{"compound": "product complex of the gas-phase ligand exchange Hf(N(CH3)2)4 + Al(CH3)3 → Hf(N(CH3)2)3(CH3) + Al(N(CH3)2)(CH3)2", "system": "S = 0", "method": "ωB97X-D3(BJ)", "d(Hf–N) for the bond broken by the reaction [Å]": 2.37, "Mayer bond index of the Hf-N bond that the reaction cleaves": 0.45, "d(Al–C) for the bond broken by the reaction [Å]": 4.62, "Mayer bond index of the Al-C bond that the reaction cleaves": 0.00, "distance between the Hf and C atoms that become bonded in the reaction [Å]": 2.26, "Mayer bond order of the Hf–C bond formed in the reaction": 1.08}